First-principles data

## SrScAgTe3 (Cmcm)
PBEsol results
median photon energy of the optical transitions: 2.980 eV

## Si4AsN3O2 (P1, No. 1)
HSE06+BSE results
median photon energy of the optical transitions: 7.556 eV

## BaSrGeS4 (P21/m)
PBEsol results
median photon energy of the optical transitions: 6.114 eV

## MgAs4 (P21/c)
evGW0@r2SCAN results
median photon energy of the optical transitions: 4.363 eV

## ordered CuGa0.5Al0.5S2 (Fmm2, No. 42)
HSE06 results
median photon energy of the optical transitions: 7.381 eV

## ordered Sn0.5Ge0.5S0.25Te0.75 (Cm, No. 8)
revPBE0 results
remark: doubtful
median photon energy of the optical transitions: 2.538 eV

## SnPtS4 (C2/m, No. 12)
LDA results
median photon energy of the optical transitions: 3.411 eV

## YMoN3 (C2/c, No. 15)
PBEsol results
median photon energy of the optical transitions: 4.719 eV

## Mg2AgGaS4 (I-42m, No. 121)
TASK results
median photon energy of the optical transitions: 8.400 eV

## LiAgAl2Sn2Se8 (Imm2, No. 44)
OFR2 results
median photon energy of the optical transitions: 4.043 eV

## In3Ga3PAs5 (R3, No. 146)
HSE06 results
median photon energy of the optical transitions: 4.457 eV

## Cu2HgSiSe2Te2 (Aem2, No. 39)
LDA results
median photon energy of the optical transitions: 2.583 eV

## ScInW2O8 (P-3m1, No. 164)
SCAN results
median photon energy of the optical transitions: 7.234 eV

## ZrO2 (Pnma)
r2SCAN results
median photon energy of the optical transitions: 8.833 eV

## ordered Li2Si0.5Ge0.5S3 (Cm, No. 8)
DD-RSH-CAM results
median photon energy of the optical transitions: 8.501 eV

## SiN (Pnnm)
HSE06 results
median photon energy of the optical transitions: 9.667 eV

## ordered In0.2Al0.4Ga0.4Sb (Imm2, No. 44)
r2SCANh results
median photon energy of the optical transitions: 4.039 eV

## Na4Li4HfSnO8 (P-1, No. 2)
HSE12 results
median photon energy of the optical transitions: 11.05 eV

## PbHfO3 (R-3c)
PBEsol results
median photon energy of the optical transitions: 6.067 eV

## Zn2SnS4 (P-42m, No. 111)
HSE06+BSE results
median photon energy of the optical transitions: 5.908 eV

## Sn2MgO3 (Pmn2_1, No. 31)
mBJ results
median photon energy of the optical transitions: 4.561 eV

## Cd5BeS3Te3 (Cm)
r2SCAN50 results
median photon energy of the optical transitions: 8.249 eV

## Sc4C3 (I-43d, No. 220)
TASK results
median photon energy of the optical transitions: 3.548 eV

## ramsdellite TiO2 (Pnma)
TASK results
median photon energy of the optical transitions: 6.800 eV

## ordered Ga0.25Al0.75P (Pmm2, No. 25), biaxially strained by -0.75% in the (100) plane ({110} in cubic notation)
PBEsol+D3(BJ) results
median photon energy of the optical transitions: 4.599 eV

## ZrNH (P4/nmm)
B1WC results
median photon energy of the optical transitions: 6.096 eV

## In2CrO6 (I-42m, No. 121)
TASK results
median photon energy of the optical transitions: 5.783 eV

## Sr4SnPbS6 (C2)
SCAN+rVV10 results
median photon energy of the optical transitions: 4.808 eV

## chalcopyrite cadmium germanium phosphide (I-42d, No. 122)
PBEsol results
median photon energy of the optical transitions: 3.493 eV

## TlLaIn2Cl6 (R3, No. 146)
r2SCAN results
remark: doubtful: it relaxed to a cell whose proportions differ from the given one's by over 8%
median photon energy of the optical transitions: 6.655 eV

## Rb5AuO2Te (P4/mmm)
r2SCAN results
median photon energy of the optical transitions: 6.049 eV

## Bi4YIn3O12 (P1, No. 1)
PBEsol results
median photon energy of the optical transitions: 5.802 eV
excess enthalpy over a mechanical mixture of Pna21 BiInO3 and Pna21 BiYO3: 2.687 meV/atom